First-principles data

When K3NaW2O8 (C2/c) is calculated with DFT (r2SCAN), the average longitudinal optical (LO) phonon energy is 31 meV.